DFT results

Al13ScN14 (space group P3) / DFT-r2SCAN / density: 3.30 g/cm³ / energy above competing phases: 38 meV/atom / cohesive energy: 5.84 eV/atom
Al5Ga (space group P63/mmc) / DFT-r2SCAN / density: 3.52 g/cm³ / energy above competing phases: 31 meV/atom / cohesive energy: 3.44 eV/atom / states at Fermi level: 0.35 per eV per atom
CS2 (space group Cmce) / rev-vdW-DF2 / density: 1.65 g/cm³ / energy above competing phases: 313 meV/atom [experiment: density 1.554 g/cm³]
HfZn2Se4 (space group I-4) / r2SCAN+rVV10 / density: 5.81 g/cm³ / energy above competing phases: 201 meV/atom / cohesive energy: 3.91 eV/atom
Sn3HfO8 (space group P2/m) / DFT-r2SCAN / density: 7.50 g/cm³ / energy above competing phases: 13 meV/atom / cohesive energy: 5.56 eV/atom
NbNaKOF5 (space group Pna21) / DFT-r2SCAN / density: 3.11 g/cm³ / energy above competing phases: 4 meV/atom / cohesive energy: 4.97 eV/atom
Pt4MgLi3Te4 (space group P-43m) / r2SCAN+rVV10 / density: 9.32 g/cm³ / energy above competing phases: 95 meV/atom / cohesive energy: 4.11 eV/atom / states at Fermi level: 0.36 per eV per atom
orthorhombic BeSiN2 / DFT-r2SCAN / density: 3.24 g/cm³ / energy above competing phases: -143 meV/atom / cohesive energy: 5.91 eV/atom [experiment: density 3.24 g/cm³ (298 K, X-ray)]
TiAl9 (space group Cmmm) / DFT-r2SCAN / density: 3.05 g/cm³ / energy above competing phases: 27 meV/atom / cohesive energy: 3.85 eV/atom / states at Fermi level: 0.40 per eV per atom
Mn5Zn6Ge3N14 (space group P1) / DFT-r2SCAN / density: 5.67 g/cm³ / energy above competing phases: 131 meV/atom / cohesive energy: 3.93 eV/atom
In3O3(BO3) (space group P63/m) / DFT-r2SCAN / density: 5.83 g/cm³ / energy above competing phases: 107 meV/atom / cohesive energy: 4.98 eV/atom
NbTiTe4 (space group P2/m) / r2SCAN+D4 / density: 6.52 g/cm³ / energy above competing phases: 25 meV/atom / states at Fermi level: 0.59 per eV per atom